DFT results

| Crystal | Case | Functional | Remark | log10(k∞,max/s⁻¹) at 200 °C | log10(k∞,max/s⁻¹) at 300 °C | log10(k∞,max/s⁻¹) at 400 °C |
|---|---|---|---|---|---|---|
| gas-phase reaction SnH2(NH3) → SnH2 + NH3 | - | a collision-limit estimate on PBE0-D3(BJ) | not checked against measurements | 7.0 | 8.6 | 9.7 |
| gas-phase reaction Te(OtBu)2 → Te(OtBu) + OtBu | - | a collision-limit estimate on CCSD(T)//PBE0-D3(BJ) | not checked against measurements | -7.4 | -2.6 | 0.9 |
| gas-phase reaction SnH3Cl → SnH2Cl + H | - | a collision-limit estimate on ωB97M-V//PBE0-D3(BJ) | not checked against measurements | -17.1 | -11.1 | -6.9 |
| the gas-phase reaction Sc(SiMe3)Cl2 → ScCl2 + SiMe3 | - | a collision-limit estimate on CCSD(T)//PBE0-D3(BJ) | not checked against measurements | -7.0 | -2.6 | 0.5 |
| the gas-phase reaction TaF4Cl → TaF4 + Cl | - | a collision-limit estimate on PBE0-D3(BJ) | not checked against measurements | -28.4 | -20.5 | -14.9 |
| gas-phase reaction Fe(iPr-amd)3 → Fe(iPr-amd)2 + iPr-amd | iPr-amd: N,N'-diisopropylacetamidinato | a collision-limit estimate on PBE0-D3(BJ) | not checked against measurements; a ground state's spin is unsure | 3.9 | 7.1 | 9.4 |
| the gas-phase reaction Ga(allyl)3 → Ga(allyl)2 + allyl | - | a collision-limit estimate on ωB97M(2)//PBE0-D3(BJ) | not checked against measurements | -8.3 | -3.5 | -0.1 |
| the gas-phase reaction ReBr(CO)5 → Re(CO)5 + Br | - | a collision-limit estimate on PBE0-D3(BJ) | not checked against measurements | -15.8 | -10.1 | -6.1 |
| gas-phase reaction SiEt(OMe)3 → Si(OMe)3 + Et | - | a collision-limit estimate on ωB97M(2)//PBE0-D3(BJ) | not checked against measurements | -23.5 | -15.9 | -10.6 |
| gas-phase reaction V(O)H3 → V(O)H2 + H | - | a collision-limit estimate on CCSD(T)//PBE0-D3(BJ) | not checked against measurements; a large T1 diagnostic | -7.1 | -2.8 | 0.1 |
| gas-phase reaction SeMeCl → SeMe + Cl | - | a collision-limit estimate on CCSD(T)//PBE0-D3(BJ) | not checked against measurements | -11.6 | -6.8 | -3.4 |
| gas-phase reaction Ba(guan)2 → Ba(guan) + guan | guan: N,N'-diisopropyl-2-dimethylamidoguanidinato | a collision-limit estimate on PBE0-D3(BJ) | not checked against measurements | -19.7 | -12.6 | -7.6 |